formula	symmetry	case	method	remark	maximum local spin moment [μB]
KSmF4	Pnma, orthorhombic	(0 0 1) surface plane, 15.3 Å film	r2SCAN	-	4.804
tetragonal double perovskite Ba2HoTaO6	-	-	r2SCAN	-	3.881
SrRh2O6	P-31m, trigonal	(11-20) surface plane, 5.2 Å film	r2SCAN+D3(BJ)-ATM	-	0.000
NbVW2O10	C2, monoclinic	-	r2SCAN	doubtful: differences from other cells or methods may come from unequal k-meshes, smearings or other settings	1.355
Mn2NiO8	P-3, trigonal	ultrathin sheet, 3 layers	LDA+U	-	1.658
Fe2P2O7	-	(010) film, about 12 Å thick, with Sn for the outermost Fe	WC	-	3.524
Cs6OTe2	Fm-3m	As substituting for Te, 25% As	r2SCAN	doubtful	0.846
MnPtF6	R-3, rhombohedral	(10-10) surface plane, 6.0 Å film	HSE06	not the ground state	3.817